When interstitial O in non-crystalline Ga-Zn oxide of metal ratio Ga:Zn = 5:1 (averaged across sites) is calculated with HSE06 + transition-state theory with r2SCAN prefactors (remark: a learned potential made the glass; not checked against measurements; a lower hop is often missed), the decimal logarithm of the per-second rate at which the extra oxide ion moves on over the lowest barrier, charge -2, at 100 °C is -0.5, the decimal logarithm of the per-second rate at which the extra oxide ion moves on over the lowest barrier, charge -2, at 250 °C is 3.5 and the decimal logarithm of the per-second rate at which the extra oxide ion moves on over the lowest barrier, charge -2, at 400 °C is 5.7.

When an O vacancy holding one H in amorphous In-Hf-Zn oxide (In:Hf:Zn = 3:1:2) (mean over sites) is calculated with r2SCAN + transition-state theory (remark: a learned potential made the glass; not checked against measurements), the log10 k_hop(100 °C) in s⁻¹, minimum-E_a transfer of H from a metal cation to a lattice oxygen giving OH, charge state +1 is -3.3, the log10 k_hop(250 °C) in s⁻¹, minimum-E_a transfer of H from a metal cation to a lattice oxygen giving OH, charge state +1 is 1.4 and the log10 k_hop(400 °C) in s⁻¹, minimum-E_a transfer of H from a metal cation to a lattice oxygen giving OH, charge state +1 is 4.1.

When the interstitial H2 molecule in In2O3 (amorphous) (averaged over sites bordering voids) is calculated with DD-PBE0 + transition-state theory with r2SCAN prefactors (remark: a learned potential made the glass; not checked against measurements), the log10 of the lowest-barrier hop's rate per second, charge 0, H2 moving to another site, at 100 °C is 2.9, the log10 of the lowest-barrier hop's rate per second, charge 0, H2 moving to another site, at 250 °C is 5.6 and the log10 of the lowest-barrier hop's rate per second, charge 0, H2 moving to another site, at 400 °C is 7.1.

When interstitial O in amorphous In-Ga-Zn oxide (In:Ga:Zn = 2:1:1) (mean over sites) is calculated with HSE06 (relaxed in HSE06) + transition-state theory with r2SCAN prefactors (remark: a learned potential made the glass; not checked against measurements; it may sooner change its charge at most sites; a lower hop is often missed), the log10 of the O-O bond-switching rate per second to another O pair over the lowest barrier, charge 0, T = 100 °C is -5.9, the log10 of the O-O bond-switching rate per second to another O pair over the lowest barrier, charge 0, T = 250 °C is -0.4 and the log10 of the O-O bond-switching rate per second to another O pair over the lowest barrier, charge 0, T = 400 °C is 2.6.